Computed values

[PBEsol] Nb4W2Mo3 in P-3m1: density of states within about 0.2 eV of the Fermi level = 0.509 states/eV per atom, shear modulus (Hill average) = 97.86 GPa, Young's modulus (Hill average) = 258.9 GPa, elastic constant C11 = 367.4 GPa, elastic constant C12 = 177.3 GPa, elastic constant C13 = 188.1 GPa
[WC] orthorhombic Sn₂Gd in Cmcm, No. 63, (010) facet, 8.1 Å film: density of states within about 0.2 eV of the Fermi level = 0.800 states/eV per atom, spin polarisation near the Fermi level = -34.19 %, largest spin moment on one atom = 7.013 μB
[r2SCAN] hexagonal Pd₂AsTe in P6̄m2, No. 187, (112̄0) facet, 9.9 Å film (remark: doubtful): density of states within about 0.2 eV of the Fermi level = 0.495 states/eV per atom
[HSE06] Mg3RhAg2 in P4/mmm: density of states within about 0.2 eV of the Fermi level = 0.242 states/eV per atom
[HSE12s] tetragonal CaBa₈ in I4/mmm, No. 139, (100) facet, 19.1 Å film: density of states within about 0.2 eV of the Fermi level = 1.528 states/eV per atom
[MS-PBEl] rhombohedral SnCdAsSb in R3m, No. 160: density of states within about 0.2 eV of the Fermi level = 0.062 states/eV per atom
[SCAN+rVV10] orthorhombic MoZrGe in Pnma, No. 62, (100) facet, 14.0 Å film: density of states within about 0.2 eV of the Fermi level = 0.545 states/eV per atom
[PBEsol] monoclinic Cu₇Ag₂ in C2/m, No. 12: density of states within about 0.2 eV of the Fermi level = 0.284 states/eV per atom
[HSE06] Pt4Ni5, (100) film, about 8 Å thick ({110} on the underlying cubic axes), with Cu for the outermost Ni (remark: doubtful: the cells may be in different spin or electronic states, so their differences needn't come from the stated change): density of states within about 0.2 eV of the Fermi level = 0.255 states/eV per atom, spin polarisation near the Fermi level = 11.82 %, largest spin moment on one atom = 1.324 μB
[r2SCAN] WSi2C3 in Imm2, (100) surface, 4.6 Å film: density of states within about 0.2 eV of the Fermi level = 0.186 states/eV per atom
[LDA] monoclinic TiHfS₂Se₂ in C2/m, No. 12, two-dimensional crystal, 4 layers: density of states within about 0.2 eV of the Fermi level = 0.132 states/eV per atom
[PBEsol] tetragonal ZnRu₂Y₃ in P4/mmm, No. 123, (110) facet, 7.2 Å film: density of states within about 0.2 eV of the Fermi level = 0.964 states/eV per atom
[r2SCAN+rVV10] cubic CoRuHfSc in F4̄3m, No. 216, (110) facet, 6.7 Å film (remark: doubtful): density of states within about 0.2 eV of the Fermi level = 0.880 states/eV per atom
[optB86b-vdW] BaAgGaGe2 in I-4m2, (100) surface, 9.2 Å film: density of states within about 0.2 eV of the Fermi level = 0.425 states/eV per atom
[r2SCAN] orthorhombic NiLa₅Te₂ in Pbam, No. 55, (100) facet, 4.0 Å film: density of states within about 0.2 eV of the Fermi level = 1.496 states/eV per atom
[HSE06] cubic ZnPdRhY in F4̄3m, No. 216, (110) facet, 11.4 Å film: density of states within about 0.2 eV of the Fermi level = 0.322 states/eV per atom